Computed values

| crystal | method | D(E) averaged from about 0.4 eV below to about 0.4 eV above E$_F$ [states/eV per atom] |
|---|---|---|
| hP12-WB$_2$ | r2SCAN | 0.259 |